Computed values

r2SCAN+rVV10 gives a free-standing ZrO2 slab (parent phase: tetragonal P42/nmc, orientation: (001), cation layers: 6) (indexed on a 3.6 × 3.6 × 5.2 Å cell, with 1 × (3 O replaced by 2 N) on each face per 26 Å² cell) (remark: not checked against measurements; it may have no barrier to the lower form; only metastable; the k-mesh can miss a band edge) an ionisation energy (mean of both faces) of 5.00 eV, an electron affinity (mean of both faces) of 2.80 eV and a computed band gap (counting any surface states) of 2.19 eV. HSE06 on r2SCAN+rVV10 geometries gives a freestanding Hf0.5Zr0.5O2 membrane with (100) faces and 3 cation layers, derived from the antipolar orthorhombic Pbca polymorph (indexed on a 10.0 × 5.2 × 5.1 Å cell, Hf and Zr in alternate planes, bare) (remark: this method missed its lab check; it may have no barrier to the lower form; only metastable; the k-mesh can miss a band edge) an ionisation energy (from the bulk band edge, face with the higher vacuum level) of 8.71 eV and an ionisation energy (from the bulk band edge, face with the lower vacuum level) of 8.48 eV.